r²SCAN with HSE06 band edges run on tetragonal Hf3Ba4O10 (space group No. 139), Ba self-interstitial (Ba(i)), Δμ at the growth limit of lowest defect ΔHf finished: formation energy for EF in the middle of the band gap = 1.52 eV
r²SCAN with HSE06 band edges run on LaCuTeS (space group P21/c), Gd on La's site, in the growth that favours it most finished: formation energy for EF in the middle of the band gap = 0.09 eV
r²SCAN with HSE06 band edges run on orthorhombic Ta2Bi2CaO9 (space group No. 36), Mn substituting for Ta (Mn(Ta)), Δμ at the growth limit of lowest defect ΔHf (remark: further charges may be stable) finished: formation energy for EF in the middle of the band gap = 0.47 eV
r²SCAN with HSE06 band edges run on monoclinic TaLaBa2O6 (space group No. 14), La-on-Ba antisite (La(Ba)), Δμ at the growth limit of lowest defect ΔHf (remark: further charges may be stable) finished: formation energy for EF in the middle of the band gap = -0.80 eV